Calculated properties

formula & space group & case & experimental value & theory & calculated bandgap [eV] \\
\hline
AgCu$_2$PS$_4$ & Pmn2$_1$, no. 31 & - & - & DD-r2SCANH with spin-orbit coupling & 2.48 \\
Ba$_4$Hf$_3$O$_{12}$Ti & P4/mmm, no. 123 & - & - & HSE06 & 3.33 \\
N$_2$OTi$_2$ & P1, no. 1 & - & - & DD-r2SCANH & 1.99 \\
O$_8$Sc$_2$V$_3$ & C2/m, no. 12 & - & - & HSE06 & 0.00 \\
La2Sn2O7 & Fd-3m & - & optical gap 3.93 eV (cubic, hydrothermal powder, 13 nm crystallites, from absorption edge, UV-vis diffuse reflectance) & HSEsol & 4.59 \\
Al$_4$CN$_2$O & I-42m, no. 121 & - & - & HSE06 & 3.02 \\
BYF & C2/m, no. 12 & start: r²SCAN & - & GW (G0W0 from r2SCAN) & 11.54 \\
rutile tin dioxide & - & - & band gap 3.6 eV (n-type) & G0W0 with spin-orbit coupling & 3.32 \\